Computed values

Calculations on a pair of neutral P and S atoms in vacuum (lowest state found, referenced to the free atoms) with scalar-relativistic MP2 (remark: not checked against measurements) yield an interaction energy (0.9 Å apart) of 100.6 eV, an interaction energy (1 Å apart) of 66.72 eV, an interaction energy (1.1 Å apart) of 41.99 eV, an interaction energy (1.2 Å apart) of 24.58 eV, an interaction energy (1.3 Å apart) of 12.92 eV and an interaction energy (1.4 Å apart) of 5.420 eV.
Calculations on the decomposition of chemisorbed or physisorbed CH2CHCH to surface-bound CH2CHC and H on Co/Si-terminated CoSi(100) with optB88-vdW//rev-vdW-DF2 (remark: the same calculation in rev-vdW-DF2 missed its lab check) yield an activation barrier from the adsorbed reactant of 0.96 eV.
Calculations on a substitutional Ir impurity at the C site in 4H-SiC (4H polytype, quasicubic carbon site, +1 charge state, defect density 1 × 10²⁰ cm⁻³, without phonon-electron scattering) with PBEsol (partly with r2SCAN force constants) + T-matrix and Boltzmann transport (remark: the same calculation in r2SCAN missed its lab check on dopants that give free carriers; from a small supercell, whose images affect the defect strongly) yield a mean phonon-defect scattering rate from the mass change alone (2 THz) of 5.9 ns⁻¹, a mean phonon-defect scattering rate from the mass change alone (3 THz) of 92 ns⁻¹, a mean phonon-defect scattering rate from the mass change alone (4 THz) of 810 ns⁻¹, a mean phonon-defect scattering rate from the mass change alone (6 THz) of 110 ns⁻¹, a mean phonon-defect scattering rate from the mass change alone (8 THz) of 59 ns⁻¹ and a mean phonon-defect scattering rate from the mass change alone (12 THz) of 87 ns⁻¹.
Calculations on a surface In atom (bonded to 4 O, and to N of the adsorbate; 1.0 Å below the adsorbate-free surface's top heavy atom) beside intact adsorbed In(NMe2)3 on bare a-InGaZnO4 surface (coverage = 0.86/nm2) with r2SCAN ΔSCF on r2SCAN+rVV10 geometries (remark: its lab check passed, but had no case like this; one small patch, and a learned potential made the glass; its calibration, in a metal, may not carry over) yield a core-level In 3d5/2 binding energy (from the vacuum level of the adsorbate-free surface, calibrated to one measured line) of 450.22 eV.
Calculations on an O atom (bonded to 1 In and 2 Ga; 3.28 Å from the defect) at interstitial H (charge -1; as H on metal; nearest metals Ga at 1.6 Å, Ga at 2.4 Å, Zn at 2.4 Å, Ga at 2.8 Å and Zn at 2.9 Å) in amorphous In-Ga-Zn-O (In:Ga:Zn = 1:3:2) with HSE06 on r2SCAN geometries (remark: such values missed their lab check; a learned potential made the glass; usually not the lowest form at this charge; includes a lasting rearrangement of the glass) yield a quadrupole coupling C_Q of ¹⁷O of -5.15 MHz.
Calculations on gaseous BMe(NH3) (name: ammine(methyl)boron) with ωB97M-V without VV10//ωB97X-D3(BJ) (remark: not checked against measurements) yield a mean static electronic polarizability of 10.2 Å³.
Calculations on the (111) coherent twin boundary in ZnTe (#216) (rotation twin, 3% tensile strain normal to the plane, including the work done against that constant stress) with HSE06 on r2SCAN geometries yield a step in an electron's potential energy across the fault (going towards the cation face) of -0.004 eV.
Calculations on hydrogen interstitial near the interface of nitrided SiO2 on polar 4H-SiC surfaces (1.2 Å into the amorphous SiO2 from interface 2, the C face, (000-1), of 4H-SiC against nitrided SiO2, bonded to 1 N at charge +1, bonded to 1 O at charge -1) with HSE (remark: one site in one model; a metastable level; the H stays a proton, with its electrons on the stack's own atoms; its depth differs with its charge; this method missed its lab check; includes rebonding) yield a mass-weighted displacement ΔQ between the charge states (+1/0) of 6.2 amu^½ Å.
Calculations on diffusion of O-site N via O vacancies in wurtzite ZnO (path: the lowest for long-range travel within one plane, charge +1) with HSE (remark: not checked against measurements) yield a migration barrier of 1.59 eV.
With r2SCAN+rVV10, we obtain for the band of the Si-O stretch of OH bonded to Si (mixed with the motion of the slab's own bonds; the higher in wavenumber of 2 such; one mode per cell) at the reacting site before the step O-H* + Si2Cl6 → O-Si(SiCl3)Cl2* + HCl (SiCl3 = trichlorosilyl) on amorphous SiO2 with 4.1 OH per nm² (1.5 nm² cell) (remark: one small patch, and a learned potential made the glass) a mean length of the stretching bonds of 1.620 Å, a Cartesian force constant between the bond's two atoms (along the bond) of 28.6 eV/Å² and a share of the named motion in the band of 66 %.
With RPBE//rev-vdW-DF2, we obtain for Zn16Nb (#63) (remark: not checked against measurements) a harmonic free energy of formation at 200 °C of -0.020 eV/atom, a harmonic free energy of formation at 300 °C of -0.018 eV/atom and a harmonic free energy of formation at 400 °C of -0.016 eV/atom.
With ωB97M-V//ωB97X-D3(BJ), we obtain for the gas-phase dissociation RhCp(CO)(PH3)⁻ → Rh(CO)(PH3) + Cp⁻ (remark: not checked against measurements) a dissociation energy at 0 K of 1.81 eV.
With r2SCAN ΔSCF on HSE06 geometries, we obtain for a Si atom (bonded to 4 Si at 2.31 to 2.42 Å; 0.9 Å into the Si0.75Ge0.25 from the interface) in a stack of nitrided SiO2 on Si0.75Ge0.25(110) strained to Si (remark: atoms' shifts narrowly missed their lab check; one small model of the interface; the frozen core made Si's shifts 12% too large in test molecules) a core-level Si 2p binding-energy shift (relative to the mean line inside the Si0.75Ge0.25) of -0.19 eV.
With r2SCAN+rVV10, we obtain for a free-standing Hf0.5Zr0.5O2 slab (parent phase: monoclinic P21/c, orientation: (001), cation layers: 6) (Hf/Zr in alternate layers, double-sided adsorption, 2 NH3 per side, cell area 27 Å²) (remark: not checked against measurements; sensitive to the arrangement of H; the k-mesh can miss a band edge) an electron affinity (from the bulk band edge, face with the higher vacuum level) of 0.37 eV and an electron affinity (from the bulk band edge, face with the lower vacuum level) of 0.19 eV.
Calculations on the coherent Ir/TiC(100) film-substrate system, with Ir strained to the bare substrate (3 ML film) with r2SCAN+rVV10 yield a work function of 5.28 eV, a shortest distance from the first layer to substrate C of 1.97 Å, a Bader charge per atom of the first layer of -0.16 e, a magnitude of the top layer's Hirshfeld spin moment per atom of 0.01 μB and a top layer's d-band centre relative to the Fermi level of -2.00 eV.
With HSE06 ΔSCF on r2SCAN+rVV10 geometries, we obtain for a C atom (bonded to H and 2 C, and to Al of the surface) of intact adsorbed MgCp2 on amorphous Al2O3 with 7.2 OH per nm² (coverage 0.90 per nm²) (remark: its lab check passed, but had no case like this; one small patch, and a learned potential made the glass; the surface is metastable, as it has a lower form; partly dissociated, with a bond stretched by over 18%; a bond of the surface opens) a core-level C 1s binding energy (from the vacuum level of the adsorbate-free surface, calibrated to one measured line) of 288.40 eV.